DFT results

crystal & space group & system & theory & remark & result & experiment \\
\hline
KCdClBr$_{2}$ & P2$_{1}$/m, no. 11 & - & LDA & doubtful: it includes the strain energy of another functional's geometry & enthalpy of formation -1.50 eV/atom & - \\
MgPt$_{2}$Ga & I4/mmm, no. 139 & - & GGA-PBEsol & without LO-TO splitting & highest optical phonon frequency at Γ 308 cm⁻¹ & - \\
NiIr2 & P-3m1 & - & GGA-PBEsol & - & mean atomic volume 13.0 A^3/atom & - \\
Sn$_{3}$S$_{2}$Te & P$\bar{3}$m1, no. 164 & - & r²SCAN & - & ρ 5.632 g cm⁻³; average nearest-neighbor distance 2.964 Å; lattice constant a 4.250 Å; c-axis lattice parameter 10.33 Å; average distance from the Sn site to its 6 nearest neighbors 3.000 Å & - \\
Zr3AlC2 & P63/mmc & on the lattice of Ti3AlC2 & GGA-PBEsol & - & DOS within ~0.4 eV of E$_{F}$ 0.446 states/eV per atom & - \\
Na$_{3}$AsSe$_{4}$ & I$\bar{4}$3m, no. 217 & - & mBJ & - & electron effective mass m* 0.62 mₑ & - \\
GeSn$_{2}$S$_{3}$Se$_{3}$ & R3, no. 146 & - & r²SCAN+D3(BJ) & - & mean atomic volume 23.5 A^3/atom & - \\
Sr$_{2}$Ca & R$\bar{3}$m, no. 166 & - & r²SCAN & - & mean atomic volume 52.1 A^3/atom & - \\
Mg$_{3}$ZnCd & Cm, no. 8 & - & HSEsol & - & DOS within ~0.4 eV of E$_{F}$ 0.273 states/eV per atom & - \\
YCo$_{2}$BSi & I4mm, no. 107 & - & HSE & - & enthalpy of formation -0.46 eV/atom & - \\
zinc telluride & - & applied [110]–[001] shear of +2.25% & HSE & - & calculated bandgap energy 2.16 eV & unstrained ZnTe (cubic, F-43m): band gap = 2.26 eV (300 K) \\
niobium gallium carbide MAX phase & - & -1.5% equibiaxial strain in (0001) & GGA-PBEsol & - & mean atomic volume 14.0 A^3/atom & - \\